Simulation summary

Cd₃HgS₃Se (#38), point defect Hg_{Se}×, 32-atom cell, from the pure elements | MS0 (remark: doubtful: it includes the strain energy of another functional's geometry) | ΔE_f 3.65 eV
CrPd2Au (P4/mmm), neutral Au-on-Pd antisite, 32-atom cell, from the pure elements | BEEF-vdW (remark: doubtful: it includes the strain energy of another functional's geometry) | ΔE_f 0.26 eV